{"formula": "NiYMg₂", "case": "slab cut parallel to the (001) plane, thickness: approx. 12 Å, indexing: ordered cell, substitution: Cd for outermost Mg", "xc": "PBEsol", "mean distance to the closest neighbouring atom [Å]": 2.697, "out-of-plane distance between the outermost atoms [Å]": 11.10, "minimum distance d_min from a substitution site to any atom in the rest of the slab [Å]": 2.602}
{"formula": "BiRuSb", "sg": "P2₁/c, no. 14", "case": "(010) slab, 10.2 Å thick", "xc": "r2SCAN", "mean distance to the closest neighbouring atom [Å]": 2.623, "film thickness measured between the outermost atomic centers [Å]": 8.995, "shortest nearest-neighbor distance [Å]": 2.504}